Simulation summary

Crystal	Symmetry	Functional	Remark	Calculated electronic band gap [eV]
C10H9NO5S	P-1	HSE06	-	4.72
monoclinic MgICl	C2/m	HSE06	-	4.74
monoclinic Rb2YScTe4	P2/m	HSE06	-	1.76
monoclinic HgV2Cl4	C2/m	r2SCAN+U+rVV10	-	2.82
orthorhombic CsNpSbO6	Imma	HSE06	-	2.93
monoclinic C12H8N4O14Pr2	C2/c	HSE06	4f levels left out	4.54
Y6GaSi2	Immm	r²SCAN	-	0.00
Ba5Au2O8	I4/mmm	HSE06	-	2.85